MoSi2N4 (space group P63/mmc) was studied in r²SCAN+rVV10, where its density equals 4.85 g/cm^3, its E_compound − E_competing phases equals -60 meV/atom and its E_coh equals 6.13 eV/atom.